DFT results

At the r2SCAN+rVV10 level, an unsupported (001) thin film of brookite-phase TiO2 with 6 cation layers (NH3 adsorbed on both surfaces at 2 per 50 Å² each, indexed to lattice parameters 9.2, 5.4 and 5.1 Å) (remark: not checked against measurements) shows a mean bond distance from surface NH2 to its 2 neighbouring cations of 2.14 Å, an average Bader charge per surface NH2 group with 2 cation neighbors of -0.54 e, an average metal–NH3 bond length of surface μ_1-NH3 of 2.22 Å, a mean QTAIM charge of surface NH3 with 1 nearest-neighbour cation of 0.09 e, an avg. bond length of surface O (CN = 2) of 1.85 Å and a ⟨q_Bader⟩ of surface O_2c of -1.13 e.
At the r2SCAN+rVV10 level, a free-standing (011) film of 8 cation layers cut from polar orthorhombic (Pca21) ZrO2 (polar axis c, with 3 NH3 taken up on each face per 38 Å² cell) (remark: not checked against measurements; it may have no barrier to the lower form; only metastable) shows an average cation–NH2 bond length for 2-fold coordinated NH2 on the positive polar surface of 2.32 Å, a mean atoms-in-molecules (AIM) charge of NH2 shared by 2 cations on the positively poled face of -0.64 e, a mean Bader charge of NH3 bound to no cations (at the polarization's positive face) of 0.01 e, a mean bond length ⟨d⟩ between NH3 and its 1 cation neighbour on the face with positive bound charge of 2.39 Å, an average QTAIM charge of NH3 with 1 cation neighbor at the surface with positive polarization charge of 0.05 e and an average M–O_3c bond length on the positive polar face of 2.12 Å.
At the r2SCAN+rVV10 level, a free-standing fluorite (Fm-3m) CeO2(100) slab with 6 cation layers (adsorbate density 1 NH3/29 Å² on each face) (remark: not checked against measurements) shows a mean bond distance from surface NH2 to its 2 neighbouring cations of 2.47 Å, an average Bader charge per surface NH2 group with 2 cation neighbors of -0.54 e, an avg. bond length of surface O (CN = 2) of 2.12 Å, a ⟨q_Bader⟩ of surface O_2c of -1.07 e, an avg. bond length of surface O (CN = 4) of 2.40 Å and a ⟨q_Bader⟩ of surface O_4c of -1.22 e.
At the r2SCAN+rVV10 level, a free-standing (100) film of 6 cation layers cut from monoclinic (P21/c) Hf0.5Zr0.5O2 (Hf and Zr in alternate planes, with 2 × (O replaced by NH) on each face per 27 Å² cell) (remark: not checked against measurements) shows a mean bond distance from surface NH2 to its 2 neighbouring cations of 2.27 Å, an average Bader charge per surface NH2 group with 2 cation neighbors of -0.61 e, an avg. bond length of surface O (CN = 2) of 2.01 Å, a ⟨q_Bader⟩ of surface O_2c of -1.28 e, an avg. bond length of surface O (CN = 4) of 2.23 Å and a ⟨q_Bader⟩ of surface O_4c of -1.38 e.